[r²SCAN] HfZrAs in P-62m: ε_2^inter(3 eV) = 9.1, ε_2^inter(5 eV) = 9.8
[r²SCAN] Pd2Be in I4/mmm: ε_2^inter(0.5 eV) = 24, ε_2^inter(0.75 eV) = 25, ε_2^inter(1 eV) = 19, ε_2^inter(1.25 eV) = 18, ε_2^inter(1.5 eV) = 17, ε_2^inter(2 eV) = 15
[r²SCAN] Mg₄Zn₂In in R-3m, No. 166: ε_2^inter(0.5 eV) = 105, ε_2^inter(0.75 eV) = 71, ε_2^inter(1 eV) = 47, ε_2^inter(1.25 eV) = 44, ε_2^inter(1.5 eV) = 43, ε_2^inter(2 eV) = 22
[r²SCAN] MnAgZn₆ in P4/mmm, No. 123: ε_2^inter(0.5 eV) = 50, ε_2^inter(0.75 eV) = 33, ε_2^inter(1 eV) = 24, ε_2^inter(1.25 eV) = 29, ε_2^inter(1.5 eV) = 34, ε_2^inter(2 eV) = 22
[r²SCAN] Pd5AlSi in P4/mmm: ε_2^inter(3 eV) = 10, ε_2^inter(5 eV) = 4.8
[r²SCAN] MgIn₅Ga in P4/mmm, No. 123: ε_2^inter(3 eV) = 6.3, ε_2^inter(5 eV) = 1.3
[r²SCAN] HfCrCo₄ in F-43m, No. 216: ε_2^inter(3 eV) = 15, ε_2^inter(5 eV) = 8.0
[r2SCAN+rVV10] SrZnBi2 in Pnma: ε_2^inter(3 eV) = 20, ε_2^inter(5 eV) = 8.3
[r²SCAN] SrMg₈Zn₄ in I4/mmm, No. 139: ε_2^inter(0.5 eV) = 129, ε_2^inter(0.75 eV) = 71, ε_2^inter(1 eV) = 53, ε_2^inter(1.25 eV) = 48, ε_2^inter(1.5 eV) = 34, ε_2^inter(2 eV) = 18
[r²SCAN] Pd₃AuBi₂Sb₆ in R-3, No. 148: ε_2^inter(3 eV) = 16, ε_2^inter(5 eV) = 5.5
[r²SCAN] La₆In₅Sn in Cmmm, No. 65: ε_2^inter(0.5 eV) = 33, ε_2^inter(0.75 eV) = 42, ε_2^inter(1 eV) = 52, ε_2^inter(1.25 eV) = 41, ε_2^inter(1.5 eV) = 33, ε_2^inter(2 eV) = 19
[r²SCAN] ZrPTe in Immm: ε_2^inter(3 eV) = 14, ε_2^inter(5 eV) = 9.5
[r²SCAN] La₃Ru₂In₃ in C2/m, No. 12: ε_2^inter(3 eV) = 14, ε_2^inter(5 eV) = 8.1
[r²SCAN] Rh₃ZnIn₂ in P4/mmm, No. 123: ε_2^inter(3 eV) = 11, ε_2^inter(5 eV) = 6.4
[r²SCAN] HfTiP2 in P-6m2: ε_2^inter(0.5 eV) = 54, ε_2^inter(0.75 eV) = 44, ε_2^inter(1 eV) = 37, ε_2^inter(1.25 eV) = 30, ε_2^inter(1.5 eV) = 27, ε_2^inter(2 eV) = 19
[r²SCAN] EuRh₂Ge₂ in I4/mmm, No. 139: ε_2^inter(3 eV) = 13, ε_2^inter(5 eV) = 6.2
[r²SCAN] ScMg4Pt5 in P4/mmm: ε_2^inter(3 eV) = 7.5, ε_2^inter(5 eV) = 7.5
[r²SCAN] NiAgIn in Cmcm, No. 63: ε_2^inter(3 eV) = 12, ε_2^inter(5 eV) = 7.9
[r²SCAN] C15 ErAl₂: ε_2^inter(3 eV) = 16, ε_2^inter(5 eV) = 7.0
[r²SCAN] La₂Ni₄Cu₅ in Fmmm, No. 69: ε_2^inter(0.5 eV) = 89, ε_2^inter(0.75 eV) = 56, ε_2^inter(1 eV) = 43, ε_2^inter(1.25 eV) = 37, ε_2^inter(1.5 eV) = 26, ε_2^inter(2 eV) = 17
[r²SCAN] SrSc₄Au₅ in P4/mmm, No. 123: ε_2^inter(0.5 eV) = 111, ε_2^inter(0.75 eV) = 42, ε_2^inter(1 eV) = 15, ε_2^inter(1.25 eV) = 9.1, ε_2^inter(1.5 eV) = 6.7, ε_2^inter(2 eV) = 6.5
[r²SCAN] Pd₅AuP in P4/mmm, No. 123: ε_2^inter(3 eV) = 13, ε_2^inter(5 eV) = 6.0
[r²SCAN] ScNi2Al5 in Immm: ε_2^inter(0.5 eV) = 38, ε_2^inter(0.75 eV) = 32, ε_2^inter(1 eV) = 33, ε_2^inter(1.25 eV) = 27, ε_2^inter(1.5 eV) = 29, ε_2^inter(2 eV) = 31
[r²SCAN] Sc₂FePt in P4/mmm, No. 123: ε_2^inter(0.5 eV) = 20, ε_2^inter(0.75 eV) = 16, ε_2^inter(1 eV) = 24, ε_2^inter(1.25 eV) = 24, ε_2^inter(1.5 eV) = 18, ε_2^inter(2 eV) = 13
[r2SCAN+rVV10] SrAg₃Se₃ in R-3, No. 148: ε_2^inter(0.5 eV) = 23, ε_2^inter(0.75 eV) = 9.5, ε_2^inter(1 eV) = 4.2, ε_2^inter(1.25 eV) = 2.2, ε_2^inter(1.5 eV) = 0.93, ε_2^inter(2 eV) = 0.09
[r²SCAN] Ba2HfNbN4 in P4mm: ε_2^inter(0.5 eV) = 3.4, ε_2^inter(0.75 eV) = 2.0, ε_2^inter(1 eV) = 4.2, ε_2^inter(1.25 eV) = 3.5, ε_2^inter(1.5 eV) = 3.3, ε_2^inter(2 eV) = 1.4
[r²SCAN] Sc₂HfAlN in P4/mmm, No. 123: ε_2^inter(3 eV) = 16, ε_2^inter(5 eV) = 6.1
[r²SCAN] Y₃Rh₇P₄ in C2/m, No. 12: ε_2^inter(0.5 eV) = 49, ε_2^inter(0.75 eV) = 32, ε_2^inter(1 eV) = 27, ε_2^inter(1.25 eV) = 28, ε_2^inter(1.5 eV) = 26, ε_2^inter(2 eV) = 21
[r²SCAN] Zr₅RuRh₄ in P4/mmm, No. 123: ε_2^inter(3 eV) = 13, ε_2^inter(5 eV) = 12
[r²SCAN] TaV₅Ir₂ in P-4m2, No. 115: ε_2^inter(3 eV) = 18, ε_2^inter(5 eV) = 11
[r²SCAN] La₂Pt₈As in Amm2, No. 38: ε_2^inter(3 eV) = 14, ε_2^inter(5 eV) = 7.4
[r²SCAN] Mo₃Rh₂Pt₂ in P-1, No. 2: ε_2^inter(0.5 eV) = 150, ε_2^inter(0.75 eV) = 97, ε_2^inter(1 eV) = 69, ε_2^inter(1.25 eV) = 54, ε_2^inter(1.5 eV) = 50, ε_2^inter(2 eV) = 39